{"compound": "OH-terminated SiO2(101) (α-cristobalite, single silanols, 4.9 OH nm⁻²)", "system": "etch step (*CH2)SiF3 + HCl(g) → *CH3 + SiClF3(g) (HCl breaking the last Si-C back bond), 1.63 nm² cell", "method": "r2SCAN+rVV10", "final-state length of the newly formed C–H bond [Å]": 1.09}